Calculated properties

When ZrCl4 adsorbate on c(2×2) Cl/Cu(100), 0.5 ML Cl at fourfold hollows (not dissociated, surface concentration 0.99E14 cm-2) is calculated with r2SCAN+rVV10 (remark: not checked against measurements), the adsorption energy, negative when adsorption is favourable is -0.46 eV. When ZrCp(NMe2)3 adsorbed on bare wurtzite ZnO(10-10) (not dissociated, surface concentration 0.54E14 cm-2) is calculated with rev-vdW-DF2//r2SCAN+rVV10 (remark: not checked against measurements; partly dissociated, with a bond stretched by over 18%), the adsorption energy, negative when adsorption is favourable is -2.63 eV. We ran rev-vdW-DF2 on Ni(CO)4/Si-terminated NiSi2(111) with an Ni precoverage of 15.6 nm⁻² (1.15 nm² of surface per periodic cell) (remark: this method missed its lab check on clean surfaces; an adsorbed state may be short-lived; it may split as it lands) and found that its surface binding energy of the adsorbate, E_b (negative if bound) is -1.14 eV. We ran rev-vdW-DF2 on Si/Ti-terminated Ti5Si3(0001) with adsorbed CO2 (remark: this method missed its lab check; the program warned about an electronic state) and found that its surface binding energy of the adsorbate, E_b (negative if bound) is -2.26 eV and its ΔE_f (vs. H2O(g), CH4(g), H2(g)) is -0.28 eV. We ran RPBE-D3//r2SCAN+rVV10 on SiH2Cl2 on a hydroxylated MgO(111) slab, bridging OH density 13.1 nm⁻² (not dissociated, surface concentration 1.09E14 cm-2) (remark: not checked against measurements; at best metastable, as a reacted form is lower in r2SCAN+rVV10; a bond of the surface opens) and found that its adsorption energy, negative when adsorption is favourable is -1.00 eV. We ran optB88-vdW//rev-vdW-DF2 on CO2 adsorbed on Ni/Si-terminated NiSi(111) precovered with 8.6 CO per nm² (1.16 nm² cell) (remark: the same calculation in rev-vdW-DF2 missed its lab check on clean surfaces; the layer rearranges into a higher form than its reference, and a lower one may exist) and found that its surface binding energy of the adsorbate, E_b (negative if bound) is -0.41 eV and its weakening of adsorption relative to the clean surface (positive if weaker) is 0.53 eV. We ran RPBE//rev-vdW-DF2 on MoO2 adsorbed on Si-terminated Mo3Si(110) precovered with 8.9 O per nm² (1.35 nm² cell) (remark: the same calculation in rev-vdW-DF2 missed its lab check on clean surfaces; the surface itself rearranges; the layer rearranges into a lower form than its reference; the layer has a lower arrangement that the search missed) and found that its surface binding energy of the adsorbate, E_b (negative if bound) is -4.49 eV and its weakening of adsorption relative to the clean surface (positive if weaker) is 0.18 eV. We ran r2SCAN+rVV10 on WF6 over fluorinated m-ZrO2(001) (7.5 F_br per nm²) (not dissociated, surface concentration 0.93E14 cm-2) (remark: not checked against measurements) and found that its adsorption energy, negative when adsorption is favourable is -1.43 eV. We ran RPBE//rev-vdW-DF2 on CH3CH2OH/Ru(0001) precovered with dmbd at a density of 1.3 nm⁻² (1.59 nm² cell, dmbd: 2,3-dimethylbutadiene) (remark: the same calculation in rev-vdW-DF2 missed its lab check on clean surfaces) and found that its surface binding energy of the adsorbate, E_b (negative if bound) is 0.12 eV. When BCl3 on Co(0001) with every fcc hollow filled by H (not dissociated, surface concentration 1.19E14 cm-2) is calculated with r2SCAN+rVV10 (remark: not checked against measurements), the adsorption energy, negative when adsorption is favourable is -0.40 eV. We ran optB88-vdW//rev-vdW-DF2 on SiH2I2 adsorbed on Si-terminated tetragonal WSi2(112) precovered with 6.4 CH per nm² (1.24 nm² cell) (remark: the same calculation in rev-vdW-DF2 missed its lab check on clean surfaces; the surface itself rearranges) and found that its surface binding energy of the adsorbate, E_b (negative if bound) is -0.73 eV and its weakening of adsorption relative to the clean surface (positive if weaker) is -0.03 eV. We ran rev-vdW-DF2 on TiCl4 adsorbed on Al-terminated Al3Ti(110) precovered with 17.1 H per nm² (1.4 nm² cell) (remark: this method missed its lab check on clean surfaces; an adsorbed state may be short-lived; the search may have missed a lower arrangement of the layer) and found that its surface binding energy of the adsorbate, E_b (negative if bound) is -1.24 eV. When IrCl(CO)3(ads) on (Al,Ir)-terminated IrAl(110) (Ir precoverage = 15.6 atoms/nm²) (1.02 nm² of surface per periodic cell) is calculated with rev-vdW-DF2 (remark: this method missed its lab check on clean surfaces; it may split as it lands), the surface binding energy of the adsorbate, E_b (negative if bound) is -4.09 eV. We ran rev-vdW-DF2//r2SCAN+rVV10 on Mo(CO)6 on the clean rutile SnO2(110) surface (not dissociated, surface concentration 0.78E14 cm-2) (remark: not checked against measurements; depends on the slab's thickness) and found that its adsorption energy, negative when adsorption is favourable is -0.77 eV. When O2 on an initially clean (110) surface of GaP (not dissociated, surface concentration 0.80E14 cm-2) is calculated with RPBE-D3//r2SCAN+rVV10 (remark: the same calculation in r2SCAN+rVV10 missed its lab check; at best metastable, as a reacted form is lower in r2SCAN+rVV10), the adsorption energy, negative when adsorption is favourable is -0.65 eV. When Ir(hfac)(CO)2 adsorbed on Ir(211) precovered with 2.2 Si per nm² (1.82 nm² cell, hfac: hexafluoroacetylacetonate) is calculated with RPBE//rev-vdW-DF2 (remark: the same calculation in rev-vdW-DF2 missed its lab check on clean surfaces), the surface binding energy of the adsorbate, E_b (negative if bound) is -0.82 eV.